{"compound": "InGa3Sb4", "space_group": "Pmm2", "method": "PET-OMAD-S (machine-learned potential)", "remark": "without LO-TO splitting", "top optical phonon [cm⁻¹]": 212}
{"compound": "cubic perovskite CaTiO3", "system": "pressure: 8 GPa", "method": "PET-OMAD-S (machine-learned potential)", "remark": "without LO-TO splitting", "top optical phonon [cm⁻¹]": 631}